Zr2GaN (R-3m)
functional: DFT (LDA)
lowest zone-center optical phonon frequency (negative if imaginary): 126.4 cm⁻¹

Ta5W (P-3m1)
functional: DFT-r2SCAN
remark: without LO-TO splitting
highest phonon wavenumber at q = 0 (without LO–TO splitting): 179 cm⁻¹

HfI6Li2 (P-31m)
functional: MGGAC
computed minimum direct band gap: 2.862 eV

MoSi2V5 (P-4m2)
functional: DFT-r2SCAN
V/N: 13 Å³/atom

ordered Si0.3Ge0.7 (R3m), +2% (0001) biaxial strain
functional: DFT-HSE06
computed E_gap: 0.7 eV

C2N4NbV5 (Amm2), constrained to the Ta5NbC2N4 lattice
functional: DFT-PBEsol
electron-phonon coupling constant λ: 0.476
electron mean free path λ (300 K): 3.595 nm

ordered MgSe0.75Te0.25 (Cm)
functional: DFT-PBEsol
static dielectric constant: 8

ordered Cs0.5Rb1.5AuBi (Pm)
functional: DFT-r2SCAN
crystallographic density Dx: 6.075 g cm⁻³
⟨dNN⟩: 3.178 Å
a-axis lattice constant: 6.677 Å
lattice parameter b: 7.234 Å
unit-cell parameter c: 7.254 Å
lattice angle β of the conventional cell: 110.4 degrees